First-principles data

formula, system, functional, ¹¹B quadrupolar coupling constant CQ [MHz], net unpaired spin inside the atomic Voronoi polyhedron [electrons]
hexagonal boron nitride, "antisite boron on the nitrogen sublattice adjacent to antisite boron on the nitrogen sublattice, at the measured lattice, charge +1, spin 1/2, about Cs symmetry, nucleus: B with 2 N at 1.44 to 1.45 Å and 1 B at 1.79 Å, 1.79 Å from the atom with the most spin, mean of 2 alike", r²SCAN on HSE06 geometries, 3.57, 0.004